Computed values

formula  symmetry  functional  calculated lowest direct band-gap energy E_dir [eV]
KLaHf2O6  Amm2  LDA+U  3.791